Computed values

1. SrTe3O8 (P42/m): evGW0 from r2SCAN least direct gap by evGW0 4.64 eV